Simulation summary

clean (0001) surface of ruthenium, surface Ru atom (bonded to 9 Ru, and to C and Ru of the adsorbate; level with the adsorbate-free surface's top heavy atom) beside reacted Ru(EtCp)2 (split into C14H16Ru (on Ru) and 2 × H (on Ru)), adsorbed at a surface density of 0.99 × 10¹⁴ per cm² by r2SCAN+rVV10 (remark: other products may be lower) => shortest bond length Ru-Ru 2.61 Å, longest bond length Ru-Ru 2.76 Å, bond length Ru-C (to the adsorbate) 2.43 Å, bond length Ru-Ru (to the adsorbate) 2.92 Å